## orthorhombic In<sub>2</sub>GaPAs<sub>2</sub> (Imm2)
mTASK results
electron effective mass: 0.07 m_0

## chalcopyrite ZnSiP2 (I-42d), at 2.5 GPa
PBEsol results
volume per atom: 18.2 Å³ per atom

## rhombohedral K<sub>3</sub>Ag<sub>3</sub>P<sub>2</sub> (R-3m), in the K<sub>3</sub>Ag<sub>3</sub>As<sub>2</sub> lattice
r2SCAN-L results
computed min. direct gap: 1.397 eV

## tetragonal Ti<sub>2</sub>ZrAl<sub>5</sub> (I4/mmm)
EAM (force field) results
Voigt–Reuss–Hill shear modulus: 12.80 GPa
Hill-averaged Young's modulus: 36.34 GPa
elastic stiffness coefficient c<sub>11</sub>: 90.77 GPa
elastic stiffness coefficient c<sub>12</sub>: 83.08 GPa
elastic stiffness coefficient c<sub>13</sub>: 65.22 GPa
elastic stiffness coefficient c<sub>33</sub>: 78.42 GPa